formula; space group; system; method; remark; result
CsCl-type AgLi; -; (111) top surface, current in that plane and perpendicular to [10-1], single crystal with fully diffuse surfaces; r2SCAN + a Boltzmann size-effect model; "not checked against measurements; its bulk resistivity comes from a calculation that missed its lab check"; "square-wire resistivity at 295 K and 5 nm linewidth 27.3 μΩ cm; square-wire resistivity at 295 K and 10 nm linewidth 17.6 μΩ cm; square-wire resistivity at 295 K and 20 nm linewidth 12.5 μΩ cm"
amorphous InGaZnO4 of low density (5.53 g/cm³); -; "12 O atoms (those within 4 Å of the defect) at an O vacancy holding one H (charge -1; as H on metal; the missing O was bonded to 3 In and 1 Zn; nearest metals In at 1.7 Å, Zn at 2.0 Å, In at 2.5 Å, In at 2.7 Å and In at 2.8 Å)"; r²SCAN; "not checked against measurements; a learned potential made the glass; it may ionize in a larger cell; metals trap two of the electrons, and in HSE06 such forms are almost never as stable as charge +1; without the cell's charged background, about 0.2 eV higher per unit of positive charge"; mean initial-state O 1s core-level shift (CLS) in binding energy vs. the same atoms without the defect -0.19 eV
the gas-phase reaction HF + Si(OH)(OSiH3)3 → H2O + SiF(OSiH3)3; -; "second reactant: a molecular model of a lone silanol; surface modeled: silica"; ωB97M-V//ωB97X-D3(BJ); -; "Eckart-barrier tunneling enhancement factor at the highest saddle point at 100 °C 1.2; Eckart-barrier tunneling enhancement factor at the highest saddle point at 200 °C 1.1; Eckart-barrier tunneling enhancement factor at the highest saddle point at 300 °C 1.1; Eckart-barrier tunneling enhancement factor at the highest saddle point at 400 °C 1"
[Fe(C2H3N3)(H2O)5]³⁺(aq); -; "octahedral, sextet, ligand bound by 1 ring N, protonated at ring N; ligand, in any protonation state: 1,2,4-triazole"; ωB97M-V/SMD//B3LYP-D4 with no outer waters; -; "HOMO energy -11.112 eV; E(LUMO) (may correspond to a diffuse state) -2.651 eV; implicit solvation energy -1774.4 kJ mol⁻¹; dipole moment about the center of mass 8.41 D"
Hf_S defect in a free-standing 1T-HfS2 monolayer; -; -; HSE; "a further charge may be stable; a charge is only barely stable"; "stable defect charge q (EF = midgap) 2 e; maximum stable charge state 2 e; most negative thermodynamically stable charge -1 e"
non-crystalline In-Zn oxide of metal composition In:Zn = 2:1; -; "O atom (neighbours Zn at 2.09 Å (which has 4 O), In at 2.14 Å (3 O), In at 2.18 Å (6 O), In at 2.26 Å (6 O); 3.02 Å from the defect) at an O vacancy (charge +1; the missing O was bonded to 3 In; nearest metals In at 2.0 Å, In at 2.1 Å, In at 2.9 Å, In at 3.2 Å and In at 3.7 Å)"; LAK on r2SCAN geometries; "not checked against measurements; a learned potential made the glass; it may ionize in a larger cell; this form is never the stable one in HSE06"; "¹⁷O isotropic hyperfine coupling constant -54.4 MHz; principal ¹⁷O HFCC (smallest in magnitude) -47.0 MHz; ¹⁷O HFC tensor principal value of intermediate magnitude -47.3 MHz; largest-magnitude principal value of the ¹⁷O hyperfine tensor -68.8 MHz"
Hf4Al3; P6/mmm; r2SCAN structure; r2SCAN + Boltzmann transport with a constant mean free path; not checked against measurements; "Δρ⊥/ρ0 (orbital, averaged over three axes, Bλ = 100 T·nm) 2.3 %; Δρ⊥/ρ0 (orbital, averaged over three axes, Bλ = 1000 T·nm) 50 %; longitudinal Lorentz-force magnetoresistance Δρ/ρ0 (three-axis mean, B × mean free path = 100 T nm) 0.61 %; longitudinal Lorentz-force magnetoresistance Δρ/ρ0 (three-axis mean, B × mean free path = 1000 T nm) 19 %"
a-SiO2 with an OH site density of 4.1 sites/nm²; -; "reaction O-H* + HfCp(NMe2)3 → O-Hf(C5H5)(NMe2)2* + HNMe2 (HfCp(NMe2)3 = (cyclopentadienyl)tris(dimethylamido)hafnium) at a full inhibitor layer of butyl(dimethylamino)dimethylsilane (bound by SiMe2(nBu)(NMe2) + H* → SiC6H15* + C2H7N; 2.1 per nm²), less one molecule per cell,, 1.45 nm² cell, gas at 10 Pa"; transition-state theory on ωB97M-V//r2SCAN+rVV10; "not checked against measurements; an unconfirmed saddle; one patch of a glass that a learned potential made; the slab has a lower form; with estimated vibrations"; "log10(r_net / s⁻¹) per site at 150 °C, competing reactions neglected 4.1; log10(r_net / s⁻¹) per site at 250 °C, competing reactions neglected 4.0; log10(r_net / s⁻¹) per site at 350 °C, competing reactions neglected 3.5"
gas-phase dissociative electron attachment e⁻ + ZnMe(nPr) → Zn(nPr)⁻ + CH3; -; -; ωB97M-V//ωB97X-D3(BJ); not checked against measurements; thermochemical onset at 0 K 2.28 eV
ligand substitution [Co(H2O)6]²⁺ + C6H4N3⁻ ⇄ [Co(C6H4N3)(H2O)5]⁺ + H2O in aqueous medium; -; ligand, in any protonation state: benzotriazole; r2SCAN-D4/SMD//B3LYP-D4 with no outer waters; "the same calculation in ωB97M-V/SMD missed its lab check; the method's mean absolute error on like measurements is 8.8 log units"; lg K for complex formation at 25 °C 8.5
bare Mo(110) surface; -; "reaction MoO2Br2 → MoOBr2* + O* at a full inhibitor layer of acetylacetone (enol) (bound by Hacac → C5H7O2* + ½ H2; 3.3 per nm²), 1.54 nm² cell"; optB88-vdW//r2SCAN+rVV10; "not checked against measurements; its electronic state is in doubt"; reaction energy to the adsorbed products, relative to the separated reactants -0.96 eV
the gas-phase ion-pair formation e⁻ + SiCl3(NHtBu) → SiCl3⁻ + NHtBu⁺ (rearranged) + e⁻; -; -; PBE0-D3(BJ)//ωB97X-D3(BJ); not checked against measurements; thermochemical onset at 0 K 6.43 eV